We ran DFT-LDA on Au₄In₄Te₃Se₅ (P1, triclinic) (remark: doubtful: it includes the strain energy of another functional's geometry) and found that its ΔH_mix relative to AuInTe₂ (I4̄2m) and AuInSe₂ (I4̄2m) is 1.998 meV/atom.